First-principles data

formula & symmetry & case & theory & remark & substitution energy E_sub [eV] \\
\hline
Hf3Ti2Ge3 & P63/mcm & Si substituting for Ge, 1 in 12 & r²SCAN+SOC & doubtful: it includes the strain energy of another functional's geometry & -0.16 \\